DFT results

[r2SCAN meta-GGA] monoclinic YNi3Si2 (C2/m): ρ × λ (worst axis) = 26.5 ×10⁻¹⁶ Ω m², transport spin polarization P_t = 6 %
[r2SCAN meta-GGA] ZnGa15 (P-6m2): reflectance at 450 nm = 89 %, reflectance at 550 nm = 89 %, reflectance at 633 nm = 87 %, reflectance at 650 nm = 87 %
[HSE06 hybrid DFT] trigonal Cs3SrMg2H9 (P-3m1): calculated smallest direct gap = 3.97 eV, calculated E_gap with SO coupling = 3.91 eV
[r2SCAN meta-GGA] monoclinic Na2La(CO3)(PO4) (P21/m): effective mass of electrons along the crystallographic b axis = 2.2 m0, conduction-band effective mass along the bc-plane normal = 3.9 m0, electron m* (∥ c) = 8.8 m0